DFT results

the reaction NBN* → BN* + N* on Ru(10-15)
functional: harmonic transition-state theory on r2SCAN+rVV10//rev-vdW-DF2
remark: the same calculation in rev-vdW-DF2 missed its lab check on barriers; the barrier may be too low, as DFT didn't follow the whole path
log10 of the rate constant of the forward reaction in s⁻¹ at 200 °C: 0.6
log10 of the rate constant of the forward reaction in s⁻¹ at 300 °C: 2.7
log10 of the rate constant of the forward reaction in s⁻¹ at 400 °C: 4.2
log10 of the backward rate constant in site⁻¹ s⁻¹ at 300 °C and unit coverages: -3.5

splitting of chemisorbed CH₃F into adsorbed CH₃ and a fluorine adatom on Si-terminated NbSi₂(101̄2)
functional: harmonic transition-state theory on optB88-vdW//rev-vdW-DF2
remark: the same calculation in rev-vdW-DF2 missed its lab check on barriers; a structure isn't fully relaxed
log10 of the rate constant of the forward reaction in s⁻¹ at 200 °C: 6.2
log10 of the rate constant of the forward reaction in s⁻¹ at 300 °C: 7.5
log10 of the rate constant of the forward reaction in s⁻¹ at 400 °C: 8.4
log10 of the backward rate constant in site⁻¹ s⁻¹ at 300 °C and unit coverages: -10.8
log₁₀ of the surface reaction probability per collision from the gas phase at 300 °C: -5.3

Al–Cp bond cleavage in adsorbed Al(CH₃CH(CH₂)CH₃)(Cp) that leaves both Al(CH₃CH(CH₂)CH₃) and Cp bound to Al/Sc-terminated Al₃Sc(111)
functional: harmonic transition-state theory on r2SCAN+rVV10//rev-vdW-DF2
remark: the same calculation in rev-vdW-DF2 missed its lab check on barriers
log10 of the rate constant of the forward reaction in s⁻¹ at 200 °C: 11.1
log10 of the rate constant of the forward reaction in s⁻¹ at 300 °C: 11.4
log10 of the rate constant of the forward reaction in s⁻¹ at 400 °C: 11.5
log10 of the backward rate constant in site⁻¹ s⁻¹ at 300 °C and unit coverages: 2.8

the reaction Al(EtCp)* → Al* + (EtCp)* on Al/Ir-terminated IrAl(110)
functional: harmonic transition-state theory on rev-vdW-DF2
remark: this method missed its lab check on barriers; the saddle has no imaginary mode on a rigid slab
log10 of the rate constant of the forward reaction in s⁻¹ at 200 °C: 0.2
log10 of the rate constant of the forward reaction in s⁻¹ at 300 °C: 2.3
log10 of the rate constant of the forward reaction in s⁻¹ at 400 °C: 3.8
log10 of the backward rate constant in site⁻¹ s⁻¹ at 300 °C and unit coverages: 6.8
log₁₀ of the surface reaction probability per collision from the gas phase at 300 °C: 0.0

reaction Ru(acac)* → Ru* + acac* on Al-terminated RuAl(100), acac: acetylacetonate
functional: harmonic transition-state theory on RPBE//rev-vdW-DF2
remark: no saddle, and the path may rise further
log10 of the rate constant of the forward reaction in s⁻¹ at 200 °C: 9.6
log10 of the rate constant of the forward reaction in s⁻¹ at 300 °C: 10.2
log10 of the rate constant of the forward reaction in s⁻¹ at 400 °C: 10.5

*Ti(CH₃)(NH₂)Cl₃ → *Ti(CH₃)(NH)Cl₃ + *H on the N/Ti-terminated TiN(100) facet
functional: harmonic transition-state theory on rev-vdW-DF2
remark: this method missed its lab check on barriers
log10 of the rate constant of the forward reaction in s⁻¹ at 200 °C: 0.0
log10 of the rate constant of the forward reaction in s⁻¹ at 300 °C: 2.2
log10 of the rate constant of the forward reaction in s⁻¹ at 400 °C: 3.8
log10 of the backward rate constant in site⁻¹ s⁻¹ at 300 °C and unit coverages: 8.4

CH₂C(O)CCHCHC* + O* → CHC(O)CCHCHC* + OH* step on the (211) surface of Rh
functional: harmonic transition-state theory on RPBE//rev-vdW-DF2
log10 of the forward reaction rate per site in s⁻¹ at unit coverages and 200 °C: -1.1
log10 of the forward reaction rate per site in s⁻¹ at unit coverages and 300 °C: 1.4
log10 of the forward reaction rate per site in s⁻¹ at unit coverages and 400 °C: 3.1
log10 of the backward rate constant in site⁻¹ s⁻¹ at 300 °C and unit coverages: 1.4

MoCl₄* + Zn* → MoCl₃* + ZnCl* step on the (110) surface of Mo
functional: harmonic transition-state theory on RPBE//rev-vdW-DF2
remark: only an estimate, as no saddle converged
log10 of the forward reaction rate per site in s⁻¹ at unit coverages and 200 °C: 6.0
log10 of the forward reaction rate per site in s⁻¹ at unit coverages and 300 °C: 7.4
log10 of the forward reaction rate per site in s⁻¹ at unit coverages and 400 °C: 8.4
log10 of the backward rate constant in site⁻¹ s⁻¹ at 300 °C and unit coverages: 11.7